We ran HSE06 on PdTeIBr (P-1) and found that its calculated E_g^dir is 1.26 eV.
We ran HSE06 on CeCl₂F₆ (Imm2) and found that its calculated E_g^dir is 2.12 eV.
We ran HSE06 on NbO₂I (Ama2) and found that its calculated E_g^dir is 1.94 eV.
When ordered GeTe₀.₅Se₀.₅ (P6₃mc) is calculated with r²SCAN+rVV10, the calculated E_g^dir is 0.80 eV.
When RuAsP (P2/m) is calculated with HSE06, the calculated E_g^dir is 1.53 eV.
When KMgH₃ (Pm-3m) is calculated with HSE06+D3, the calculated E_g^dir is 6.22 eV, the density ρ is 1.84 g cm⁻³ and the energy relative to the most stable decomposition products is -20 meV per atom.
When ordered Mg₀.₅Hg₀.₅O (R-3m) is calculated with HSE06, the calculated E_g^dir is 3.65 eV.
When NaBF₄ (Pnma) is calculated with r²SCAN, the calculated E_g^dir is 9.04 eV.